Computed values

When LaIr2B2N (#139) (ε_[001] = +1.6%, uniaxial) is calculated with HSE03, the lowest optical-branch frequency at the BZ center (negative for an imaginary mode) is 103.1 1/cm.
When GeSi2 (#164) (+3% isotropic strain within the (0001) plane) is calculated with DFT (PBEsol), the E(ε) − E(0) is 22.16 meV/atom and the mean in-plane stress σ∥ (positive = tensile) is 5.456 GPa.
When Co2ZnSn intermetallic (#225) is calculated with hybrid DFT (HSE06), the DOS within ~0.2 eV of EF is 0.508 states/eV per atom, the near-EF spin polarization is -70.87 % and the maximum spin magnetic moment on a single atom is 1.792 μB.
We ran DFT (PBEsol) on the tantalum nickel silicide TaNiSi (#216) (under 5 GPa pressure) and found that its ρ(300 K) is 58.6 micro-ohm cm.